Simulation summary

solid PbF2 (space group Fm-3m), etch reaction PbF2(s) + CH3OH(g) → PbF(OCH3)(g) + HF(g) by ωB97M-V//r²SCAN+rVV10 (remark: only r2SCAN+rVV10 has a lab check's verdict) → overall energy of reaction per atom etched 2.98 eV
ZnF2(110), reaction Zn* + 2 F* + CH4(g) → Zn vacancy + ZnF(CH3)(g) + HF(g) at a top Zn atom (originally bonded to 5 F), 1.65 nm² cell by rev-vdW-DF2//r²SCAN+rVV10 (remark: r2SCAN+rVV10 missed its lab check on which materials etch) → overall energy of reaction per atom etched 3.64 eV
GaF3(01-12) at its fivefold site, reaction Ga* + 3 F* + HCOOH(g) → Ga vacancy + GaF2(HCOO)(g) + HF(g) at a top Ga atom (originally bonded to 5 F), 2.01 nm² cell by HSE06-D3(BJ)//r²SCAN+rVV10 (remark: r2SCAN+rVV10 missed its lab check on which materials etch) → overall energy of reaction per atom etched 3.80 eV
HfF4(100), reaction Hf* + 4 F* + 2 SiI4(g) → Hf vacancy + HfF2I2(g) + 2 SiFI3(g) at a top Hf atom (originally bonded to 6 F), 1.52 nm² cell by RPBE//r²SCAN+rVV10 (remark: r2SCAN+rVV10 missed its lab check on which materials etch) → overall energy of reaction per atom etched 0.56 eV